Computed values

[r2SCAN+rVV10] SrTiO₃ perovskite (2 Ta_Ti + 1 Sr vacancy per 8 f.u.), space group P2, fully optimized lattice, most stable atomic arrangement found (remark: not checked against measurements): average Sr–ligand bond length = 2.722 angstrom, shortest bond distance involving strontium = 2.594 angstrom, effective co-ordination number of strontium = 11.2, maximum displacement of strontium atoms from their ideal sites = 0.19 angstrom, average Ta–ligand bond length = 1.974 angstrom, shortest bond distance involving tantalum = 1.934 angstrom
[optB88-vdW//rev-vdW-DF2] NH₂(ads) → NH(ads) + H(ads) on the Mo(111) surface (remark: not checked against measurements): energy change of the surface reaction, each species adsorbed on its own = -0.22 eV
[ωB97M-V//ωB97X-D3(BJ)] gaseous Al(OEt)3, name: triethoxoaluminium (remark: not checked against measurements): ionization energy without geometry relaxation = 10.11 eV, AIE = 9.31 eV, adiabatic electron affinity Eea = 0.02 eV, anion VDE = 1.16 eV
[B3LYP-D4/C-PCM with no outer waters] dication [Ru(C₂H₃N₃)(H₂O)₅]²⁺ in water, octahedral, singlet, ligand bound by 1 ring N, protonated at ring N; ligand, in any protonation state: 1,2,4-triazole: highest harmonic vibrational frequency = 3813 cm⁻¹
[r2SCAN+rVV10] wurtzite Al₀.₆₇Sc₀.₃₃N(0001) film sandwiched between two Al(111) electrodes under short-circuit boundary conditions, 8 cation planes thick, ordered alloy with zigzag chains of the rarer cation, fcc Al strained to fit the film, abrupt single-domain model, with 1 N removed and 1 O added for each outermost cation at its top interface, polarized toward the top interface, planes counted from the interface that the polarization points away from (remark: not checked against measurements; an electrode reconstructed): mean Bader charge per cation in cation plane 1 = 2.22 e, mean Bader charge per cation in cation plane 2 = 2.23 e, mean Bader charge per cation in cation plane 3 = 2.23 e, mean Bader charge per cation in cation plane 4 = 2.23 e, mean Bader charge per cation in cation plane 5 = 2.23 e, mean Bader charge per cation in cation plane 6 = 2.23 e
[r2SCAN] B20 PtAl (space group P213), r2SCAN structure: ballistic conductance per unit area across the (001) plane = 0.203 ×10¹⁵ S/m², ballistic conductance per unit area across the (110) plane = 0.198 ×10¹⁵ S/m², ballistic conductance per unit area across the (111) plane = 0.203 ×10¹⁵ S/m²
[r2SCAN ΔSCF] InGaZnO4 (space group P2/m), Al on Ga's site next to Al on Zn's site, Ga and Zn ordered in rows, charge +1, atom: O with 2 Al at 1.80 to 1.83 Å and 1 Zn at 2.03 Å, 1.8 Å from the defect (remark: such values missed their lab check): O 1s XPS chemical shift vs. the equivalent site in the defect-free crystal = 0.64 eV, O 1s binding energy minus its site-averaged value in the defect-free lattice = 0.72 eV, initial-state term of ΔEB(O 1s) (defective minus perfect crystal, same site) = 0.18 eV, screening contribution to the O 1s binding-energy shift with respect to the corresponding site in the pristine crystal = 0.46 eV
[r2SCAN-D4//ωB97X-D3(BJ)] gas-phase dissociative electron attachment e⁻ + MoCl(NCMe) → Mo(NCMe) + Cl⁻, NCMe: acetonitrile (remark: not checked against measurements; a ground state's spin is unsure): thermodynamic threshold (T = 0 K) = 0.94 eV
[LAK ΔSCF on r2SCAN geometries] amorphous indium zinc oxide with an atomic In:Zn ratio of 1:1, O atom (neighbours Zn at 1.98 Å (which has 4 O), Zn at 1.99 Å (4 O), In at 2.12 Å (6 O), In at 2.38 Å (6 O)), sample 3, generated by quenching, no defect introduced (remark: not checked against measurements; a learned potential made the glass): O 1s XPS binding energy shift vs. the mean over O atoms in the defect-free film = -0.05 eV
[PBEsol (partly with r2SCAN force constants) + T-matrix and Boltzmann transport] AlSb, boron substitutional on aluminum (B_Al), N_defect = 1E+20 cm-3, zero defect charge (remark: the same calculation in r2SCAN missed its lab check): average inverse phonon lifetime due to defects at 0.5 THz = 0.033 ns⁻¹, average inverse phonon lifetime due to defects at 1 THz = 0.83 ns⁻¹, average inverse phonon lifetime due to defects at 1.5 THz = 16 ns⁻¹, average inverse phonon lifetime due to defects at 2 THz = 67 ns⁻¹, average inverse phonon lifetime due to defects at 3 THz = 72 ns⁻¹
[CCSD(T)//PBE0-D3(BJ)] gas-phase reaction MgCp(OSiMe3) → MgCp + OSiMe3 (remark: not checked against measurements): DH_298 (bond dissociation enthalpy) = 496.1 kJ mol⁻¹
[rev-vdW-DF2//r2SCAN+rVV10] bare Cu(111), inhibitor layer of acetylacetone (enol) (bound by Hacac → C5H7O2* + ½ H2), 1.48 nm² cell (remark: r2SCAN+rVV10 missed its lab check on layers' densities and losses): differential reaction energy per molecule between coverages of 0 and 0.7 nm⁻² = -0.24 eV, differential reaction energy per molecule between coverages of 0.7 and 1.3 nm⁻² = -0.39 eV, differential reaction energy per molecule between coverages of 1.3 and 2 nm⁻² = -0.23 eV, differential reaction energy per molecule between coverages of 2 and 2.7 nm⁻² = -0.21 eV, differential reaction energy per molecule between coverages of 2.7 and 3.4 nm⁻² = 0.36 eV
[r2SCAN] monoclinic ZrO₂ with a (2̄11) twin boundary (remark: not checked against measurements; a lower structure may exist): ideal work of separation referenced to relaxed pristine surfaces = 1.53 J m-2
[CCSD(T)//ωB97X-D3(BJ)] gaseous AsO(OH), name: hydroxooxoarsenic (remark: not checked against measurements): ionization energy without geometry relaxation = 10.93 eV, AIE = 10.68 eV, E(neutral) − E(anion) with both at the neutral equilibrium geometry = 0.55 eV, adiabatic electron affinity Eea = 0.86 eV, anion VDE = 1.01 eV
[HSE06 ΔSCF on r2SCAN geometries] amorphous In₂O₃, O atom (neighbours In at 2.07 Å (which has 4 O), In at 2.11 Å (5 O), In at 2.16 Å (6 O); 2.58 Å from the defect) at an O vacancy (charge 0; the missing O was bonded to 3 In; nearest metals In at 1.7 Å, In at 2.1 Å, In at 2.3 Å, In at 3.3 Å and In at 4.0 Å) (remark: not checked against measurements; a learned potential made the glass; the structure isn't a minimum in HSE06; it may ionize in a larger cell): O 1s XPS binding energy shift vs. the mean over O atoms in the defect-free film = -0.19 eV
[LDA] rocksalt BaO, stress-free, space group Fm-3m, pseudocubic axes a ≤ b ≤ c (remark: the same calculation in PBEsol on the r2SCAN+rVV10 structure missed its lab check): optical relative permittivity parallel to a = 4.29, high-frequency relative permittivity ε∞ in the b direction = 4.29, optical permittivity ε∞ along c = 4.29
[PBE0-D3(BJ)//ωB97X-D3(BJ)] gas-phase dissociation BMe2I → BMe2 + I (remark: not checked against measurements): BDE at 0 K = 3.68 eV
[ωB97M-V//ωB97X-D3(BJ)] gaseous YCl2(NCMe), name: (acetonitrile)dichloroyttrium (remark: not checked against measurements): AIE = 5.64 eV
[PBEsol + transition-state theory with r2SCAN vibrations] AlRe₂ (space group I4/mmm), 0.2 at.% Al-rich (remark: the same calculation in r2SCAN missed its lab check on diffusion in compounds; a lower path may exist): Ea(Al, ⊥ c, 300 °C) for net transport, non-tracer = 3.66 eV, lg(D⊥c/(cm²/s)) of Al, net-transport non-tracer diffusivity, T = 100 °C = -53.0, lg(D⊥c/(cm²/s)) of Al, net-transport non-tracer diffusivity, T = 300 °C = -35.8, lg(D⊥c/(cm²/s)) of Al, net-transport non-tracer diffusivity, T = 400 °C = -31.0
[r2SCAN ΔSCF on r2SCAN+rVV10 geometries] a-SiO₂ functionalized with OH at 4.1 groups/nm², Cl atom (in a molecule with no bond to the surface; bonded to 3 F) of intact adsorbed ClF3, surface coverage 0.69 nm⁻² (remark: not checked against measurements; one small patch, and a learned potential made the glass; the surface is metastable, as it has a lower form): initial-state contribution to the chlorine 2p3/2 chemical shift from chlorine with 3 bonded fluorine neighbours in ClF₃ vapour = 0.02 eV
[harmonic transition-state theory on optB88-vdW//rev-vdW-DF2] reaction Ru(C6H6)(tmm)* → Ru(CH2C(CH)CH2)(C6H6)* + H* on Ru(0001) precovered with 12.6 O per nm², 1.59 nm² cell, tmm: trimethylenemethane (remark: the same calculation in rev-vdW-DF2 missed its lab check on clean surfaces' barriers; includes a transfer of charge that depends on the cell, and is probably overstated; the barrier may be too low, as DFT didn't follow the whole path): decadic logarithm of the forward rate coefficient in s⁻¹ at 200 °C = -0.1, decadic logarithm of the forward rate coefficient in s⁻¹ at 300 °C = 2.0, decadic logarithm of the forward rate coefficient in s⁻¹ at 400 °C = 3.5
[a mean-field microkinetic model on r2SCAN+rVV10//rev-vdW-DF2 (worse than guessing on published processes)] thermal ALD of Ir on Ir(111) from Ir(acac)3, then N2O, doses: 10 Pa for 2 s then 100 Pa for 10 s, with 5 s purges, acac: acetylacetonate (remark: this model missed its lab check; the model has no sink for the precursor's carbon, so any that stays limits growth; self-limited growth, with solid C favoured): net per-cycle Ir growth at 200 °C = 0.67 atoms/nm²
[r2SCAN+rVV10] hydroxylated wz-ZnO(0001) with 5.6 bridging OH per nm², reaction O-H* + InMe3 → O-InMe2* + CH4 (first ligand exchange), 1.08 nm² slab cell (remark: not checked against measurements; the polar slab has an unscreened field): energy of adsorption before reaction, with negative values for bound states = -1.37 eV, E_rxn (separated products vs. separated reactants) = -1.98 eV, ΔE_rxn from the separated reactants to the separated products, at the most favourable site found = -2.04 eV, reaction energy from separated reactants to adsorbed products, before desorption = -2.25 eV, E_des of the gaseous product = 0.27 eV
[r2SCAN] N on O's site in amorphous In-Ga-Zn oxide (In:Ga:Zn = 4:1:1), at an O site originally bonded to In at 2.08 Å, In at 2.12 Å, In at 2.13 Å (remark: a learned potential made the glass; not checked against measurements, and a related check on crystals missed; one site in one model; in a larger cell the conduction band may take its electrons): reaction energy Er for occupying the vacant O site from ½N₂ (charge state going from 0 to -1, electron chemical potential at the CBM, negative if downhill) = 1.79 eV, reaction energy Er for occupying the vacant O site from ½N₂ (charge state going from +2 to -1, electron chemical potential at the CBM, negative if downhill) = 2.64 eV
[harmonic transition-state theory on r2SCAN+rVV10//rev-vdW-DF2] reaction Ni(acac)2* → Ni(CH3C(O)CC(CH3)O)(acac)* + H* on Al/Ni-terminated NiAl(110) precovered with 2.4 CH3 per nm², 1.64 nm² cell, acac: acetylacetonate (remark: the same calculation in rev-vdW-DF2 missed its lab check on clean surfaces' barriers; may be too fast, as any rise to the separated fragments isn't counted): decadic logarithm of the forward rate coefficient in s⁻¹ at 200 °C = -9.7, decadic logarithm of the forward rate coefficient in s⁻¹ at 300 °C = -6.0, decadic logarithm of the forward rate coefficient in s⁻¹ at 400 °C = -3.4
[HSE06] MgO, complex formed by a boron substitutional on magnesium and a boron substitutional on magnesium (B_Mg–B_Mg), lowest-energy configuration for each charge state (remark: not checked against measurements): relaxation volume for q = +2, EF at the VBM = 6.6 Å3, relaxation volume of the defect with charge +2, electron chemical potential at the CBM = 27.3 Å3, minimum dE_f/dε over defect orientations for biaxial tensile strain in the (001) plane, q = +2, EF at the VBM = -107 meV/%, biaxial strain coefficient of the defect formation energy ((001) plane, tensile positive), highest value over all orientations, charge state +2, Fermi energy at the valence-band edge = -77 meV/%, dE_f/dε for uniaxial stress ∥ [110] (ε > 0 in tension, q = +2, EF = E_VBM, min. over orientations) = -97 meV/%, formation energy change per unit tensile strain under [110] uniaxial stress, highest value over orientations, q = +2, EF at the valence band maximum = 21 meV/%
[DD-RSH-CAM] alpha-TeO₂, lithium at an interstitial site (Liᵢ) (remark: this charge state isn't settled): minimum Li–O interatomic distance in charge state -1 = 1.91 angstrom
[HSE06] free-standing 1T-ZrSe₂ monolayer with F at the Se site: lowest-energy charge state for a mid-gap Fermi level = 1 e, highest accessible stable charge state q = 1 e, q_min (stable charge states) = 0.00 e
[B2GP-PLYP-D3(BJ)//ωB97X-D3(BJ)] gas-phase dissociative electron attachment e⁻ + TaCpCl4 → TaCl4⁻ + Cp (remark: not checked against measurements; a ground state's spin is unsure): thermodynamic threshold (T = 0 K) = 1.46 eV
[rev-vdW-DF2] the reaction Ti(cyclo[CCHCHCHCH])* → Ti* + cyclo[CCHCHCHCH]* on Si-terminated C54-TiSi2(111) (remark: this method missed its lab check): Ea from the adsorbed reactant = 2.37 eV
[optB88-vdW//r2SCAN+rVV10] chlorinated (1̄11) surface of monoclinic HfO₂ with terminal and bridging Cl coverages of 2.3 and 6.9 nm⁻², respectively, reaction Cl* + BuSH → SBu* + HCl (BuSH = butanethiol), lateral cell area: 1.31 nm² (remark: not checked against measurements; includes the strain of a crowded layer): energy change of reaction from isolated reactants to adsorbed products = 0.01 eV, reaction energy including product desorption, relative to the separated reactants = 0.39 eV, product desorption energy = 0.38 eV
[r2SCAN] N on O's site in amorphous In-Ga-Zn oxide (In:Ga:Zn = 5:1:3), at an O site originally bonded to Ga at 1.79 Å, Zn at 1.88 Å, In at 2.10 Å (remark: a learned potential made the glass; not checked against measurements, and a related check on crystals missed; one site in one model): reaction energy Er for occupying the vacant O site from ½N₂ (charge state going from 0 to -1, electron chemical potential at the CBM, negative if downhill) = 1.66 eV, reaction energy Er for occupying the vacant O site from ½N₂ (charge state going from +2 to -1, electron chemical potential at the CBM, negative if downhill) = 2.73 eV